First-principles data

The reaction N-H* + Hf(NMe2)4 → N-Hf(NMe2)3* + HNMe2 (Hf(NMe2)4 = tetrakis(dimethylamido)hafnium) at a full inhibitor layer of butanethiol (bound by BuSH + NH2* → C4H9S* + NH3; 3.4 per nm²), less one molecule per cell, on Si(100)-(2×1):NH2,H (one pair per dimer, NH2 confined to one side of the dimer row) (at a gas pressure of 10 Pa, in a 1.18 nm² simulation cell) was studied in transition-state theory on rev-vdW-DF2//r2SCAN+rVV10 (remark: not checked against measurements; an unconfirmed saddle; the separated products may be too high; with estimated vibrations), where its base-10 logarithm of the per-site net rate in s⁻¹ at 150 °C, assuming no competing reactions equals -9.3, its base-10 logarithm of the per-site net rate in s⁻¹ at 250 °C, assuming no competing reactions equals -8.8 and its base-10 logarithm of the per-site net rate in s⁻¹ at 350 °C, assuming no competing reactions equals -8.4. The reaction O-H* + Ru(EtCp)(NC4H4) → O-Ru(NC4H4)* + EtCpH (Ru(EtCp)(NC4H4) = (ethylcyclopentadienyl)(pyrrolyl)ruthenium) on methyl-terminated amorphous SiO2 with residual OH (2.8 Si-CH3 and 1.4 OH per nm²), a model of SiOCH (at a gas pressure of 10 Pa, in a 1.45 nm² simulation cell) was studied in transition-state theory on ωB97M-V//r2SCAN+rVV10 (remark: r2SCAN+rVV10 missed its lab check on sticking probabilities; a lower path may exist; one patch of a glass that a learned potential made; the product can fall back, so it assumes a further step that takes 1 s; the slab may have a lower form), where its base-10 logarithm of the per-site net rate in s⁻¹ at 150 °C, assuming no competing reactions equals -23.0, its base-10 logarithm of the per-site net rate in s⁻¹ at 250 °C, assuming no competing reactions equals -17.9, its base-10 logarithm of the per-site net rate in s⁻¹ at 350 °C, assuming no competing reactions equals -14.6 and its base-10 logarithm of the per-site net rate in s⁻¹ at 450 °C, assuming no competing reactions equals -12.6. The reaction CoCp2 → Co(C5H5)* + C5H5* (CoCp2 = bis(cyclopentadienyl)cobalt) at a full inhibitor layer of acetic acid (bound by AcOH → C2H3O2* + ½ H2; 6.8 per nm²), less one molecule per cell, on clean cobalt (0001) surface (at a gas pressure of 10 Pa, in a 1.47 nm² simulation cell) was studied in transition-state theory on optB88-vdW//r2SCAN+rVV10 (remark: not checked against measurements; a structure isn't fully relaxed; from a constrained structure, not a true saddle; its electronic state is in doubt; the final products' energy is unknown; the inhibitors move aside, over an unknown barrier; with estimated vibrations), where its base-10 logarithm of the per-site net rate in s⁻¹ at 150 °C, assuming no competing reactions equals -41.9, its base-10 logarithm of the per-site net rate in s⁻¹ at 250 °C, assuming no competing reactions equals -34.2 and its base-10 logarithm of the per-site net rate in s⁻¹ at 350 °C, assuming no competing reactions equals -28.9. The reaction MoCl5 → MoCl4* + Cl* at a full inhibitor layer of octylphosphonic acid (bound by OctPO3H2 → PC8H18O3* + ½ H2; 5.9 per nm²) on bare Mo(110) (1.54 nm² cell, gas at 10 Pa) was studied in transition-state theory on r2SCAN+rVV10 (remark: not checked against measurements; from a constrained structure, not a true saddle; the adsorbed precursor is ionized, so this holds only at about one per cell; the final products' energy is unknown; with estimated vibrations), where its base-10 logarithm of the per-site net rate in s⁻¹ at 250 °C, assuming no competing reactions equals -67.4, its base-10 logarithm of the per-site net rate in s⁻¹ at 400 °C, assuming no competing reactions equals -52.6 and its base-10 logarithm of the per-site net rate in s⁻¹ at 550 °C, assuming no competing reactions equals -43.2. Within transition-state theory on rev-vdW-DF2//r2SCAN+rVV10, the reaction [C4H10O3P]* + Ru(tmm)(CO)3 → [C4H10O3P]Ru(tmm)(CO)2* + CO (Ru(tmm)(CO)3 = tricarbonyl(trimethylenemethane)ruthenium) at a full inhibitor layer of butylphosphonic acid (bound by BuPO3H2 + OH* → PC4H10O3* + H2O; 3.4 per nm²), less one molecule per cell, on amorphous MoO3, OH coverage 4.1 nm⁻² (native MoOx model) (at a gas pressure of 10 Pa, in a 1.46 nm² simulation cell) (remark: not checked against measurements; a structure isn't fully relaxed; from a constrained structure, not a true saddle; its electronic state is in doubt; may be too low, as electrons probably enter the slab's coarsely sampled conduction band; one patch of a glass that a learned potential made; the reference layer relaxed to a lower form; with estimated vibrations) is found to have a base-10 logarithm of the per-site net rate in s⁻¹ at 150 °C, assuming no competing reactions of -16.3, a base-10 logarithm of the per-site net rate in s⁻¹ at 250 °C, assuming no competing reactions of -13.3 and a base-10 logarithm of the per-site net rate in s⁻¹ at 350 °C, assuming no competing reactions of -11.2. Within transition-state theory on rev-vdW-DF2//r2SCAN+rVV10, the reaction MoCl5 → MoCl4* + Cl* at a full inhibitor layer of 3-hexyne (bound by hexyne + H* → C6H11*; 2.8 per nm²) on native oxide of Co metal (wurtzite CoO(0001) model, 5.7 bridging OH groups per nm²) (at a gas pressure of 10 Pa, in a 1.40 nm² simulation cell) (remark: not checked against measurements; from a constrained structure, not a true saddle; its electronic state is in doubt; the adsorbed precursor is ionized, so this holds only at about one per cell; the product can fall back, so it assumes a further step that takes 1 s; this method nearly closes the oxide's gap; with estimated vibrations) is found to have a base-10 logarithm of the per-site net rate in s⁻¹ at 250 °C, assuming no competing reactions of -8.9, a base-10 logarithm of the per-site net rate in s⁻¹ at 400 °C, assuming no competing reactions of -9.9 and a base-10 logarithm of the per-site net rate in s⁻¹ at 550 °C, assuming no competing reactions of -10.5. The reaction C5H14NSi* → CH2* + C4H12NSi* at a full inhibitor layer of (dimethylamino)trimethylsilane (bound by SiMe3(NMe2) → SiC5H14N* + ½ H2; 0.9 per nm²) on pristine NiSi(010) in the Pnma setting, where b is the smallest lattice parameter (1.13 nm² surface unit cell) was studied in transition-state theory on r2SCAN+rVV10 (remark: this method missed its lab check on layers' densities and losses; faster ways of decomposing weren't searched; the product can fall back, so it assumes a further step that takes 1 s; the products may lie far above their lowest places; the slab has a lower form; with estimated vibrations), where its base-10 logarithm of the per-site net rate in s⁻¹ at 150 °C, assuming no competing reactions equals -12.7, its base-10 logarithm of the per-site net rate in s⁻¹ at 250 °C, assuming no competing reactions equals -10.3, its base-10 logarithm of the per-site net rate in s⁻¹ at 350 °C, assuming no competing reactions equals -8.7 and its base-10 logarithm of the per-site net rate in s⁻¹ at 450 °C, assuming no competing reactions equals -7.5. Within transition-state theory on optB88-vdW//r2SCAN+rVV10, the reaction Ru(tmm)(CO)3 → Ru(tmm)(CO)2* + CO* (Ru(tmm)(CO)3 = tricarbonyl(trimethylenemethane)ruthenium) on Ru(0001) with 1 ML of H in fcc hollow sites (at a gas pressure of 10 Pa, in a 1.01 nm² simulation cell) (remark: r2SCAN+rVV10 missed its lab check on sticking probabilities; another reaction may be faster; the product can fall back, so it assumes a further step that takes 1 s) is found to have a base-10 logarithm of the per-site net rate in s⁻¹ at 150 °C, assuming no competing reactions of -11.7, a base-10 logarithm of the per-site net rate in s⁻¹ at 250 °C, assuming no competing reactions of -12.0, a base-10 logarithm of the per-site net rate in s⁻¹ at 350 °C, assuming no competing reactions of -12.2 and a base-10 logarithm of the per-site net rate in s⁻¹ at 450 °C, assuming no competing reactions of -12.4.